DFT results

Within PBE+D3(BJ), Li2Nb4O11 (C2/m) (at 3 GPa) (remark: doubtful) is found to have a hole mass (harmonic mean over directions) of 2.121 m_e.